Computed values

* GaScZn in #189: SCAN density of electronic states g(E) within roughly 0.2 eV on either side of the Fermi level 0.565 states/eV per atom
* MoSe3Sr in #221: DFT (PBEsol) density of electronic states g(E) within roughly 0.2 eV on either side of the Fermi level 0.699 states/eV per atom
* Y5Cu4Ga in P4/mmm: DFT (r2SCAN) density of electronic states g(E) within roughly 0.2 eV on either side of the Fermi level 0.574 states/eV per atom
* Cr3Mn2RuTa2 in #47: DFT (LDA) (remark: doubtful) density of electronic states g(E) within roughly 0.2 eV on either side of the Fermi level 0.875 states/eV per atom, spin polarisation in the vicinity of the Fermi level 33.02 %, largest single-site spin moment (m_max) 2.553 Bohr magnetons